First-principles data

The Vac_{O}–Vac_{Al} complex in theta-aluminum oxide (charge +2, spin 3/2, on the Al site with 4 O at a mean 1.77 Å and the O site with 3 Al at a mean 1.83 Å, about Cs symmetry, nucleus: Al with 6 O at 1.85 to 1.93 Å, part of the defect, 3.52 Å from the atom with the most spin) was studied in DD-PBE0 on HSE06 geometries (remark: the ground state is unsure; the isotropic part lacks core polarization), where its ²⁷Al Fermi contact coupling A_iso equals -22.9 MHz and its ²⁷Al dipolar hyperfine coupling b (A_∥ = a_iso + 2b) equals 0.51 MHz.